Simulation summary

1. cyclo[C(CH2CH2)CH(O)CHCHCHCH]* → cyclo[C(CH2CH)CH(O)CHCHCHCH]* + H* on Ru(10-11): optB88-vdW//rev-vdW-DF2 (remark: not checked against measurements) reaction energy at infinite separation of the adsorbed species -0.31 eV
2. bare TiN(100), reaction MoCl5 → MoCl4* + Cl* at a full inhibitor layer of pyrrole (bound by pyrrole → C4H4N* + ½ H2; 3.9 per nm²), less one molecule per cell,, 1.78 nm² cell: optB88-vdW//r2SCAN+rVV10 (remark: not checked against measurements; the inhibitors move aside, over an unknown barrier) reaction energy to the adsorbed products, relative to the separated reactants -2.96 eV